Simulation summary

Crystal & System & Functional & Remark & Harmonic wavenumber [1/cm] \\
\hline
(101) surface of α-cristobalite SiO2 with 4.9 Q³ silanols/nm² & band of the torsion of OH bonded to Si (one mode per cell) at the reacting site before the step O-Hf(C5H5)2Cl* + H2O → O-Hf(C5H5)2(OH)* + HCl (earlier: HfCp2Cl2 binds at O-H and loses Cl as HCl), simulation cell of 1.6 nm² & GGA-PBEsol & such values missed their lab check in r2SCAN+rVV10; less sure, as it couples to atoms that were held & 526 \\